Simulation summary

## NbOI2-type monolayer NbOI2, nonpolar phase at the polar phase's lattice constants, under -1% biaxial strain
LDA results
remark: not checked against measurements; it has no polar well
energy relative to the polar phase: 0.0 meV per 8-atom cell

## an NbOI2-type monolayer of NbOClI (Cl and I on alternate bridges, with the metals paired across Cl), in a form with the cell's two metals shifted opposite ways, on the polar form's lattice
r2SCAN results
remark: not checked against measurements
energy relative to the polar phase: 6.85 meV per 8-atom cell